Computed values

Formula  Symmetry  Method  E_form [eV/atom]
YNi6Ge6  P6/mmm  r2SCAN meta-GGA  -0.35
K2AuAs  Cmcm  r2SCAN meta-GGA  -0.63
ScZr6TaN8  Fm-3m  DFT (PBEsol)  -1.86
Ba2O  Ibam  r2SCAN+rVV10  -1.88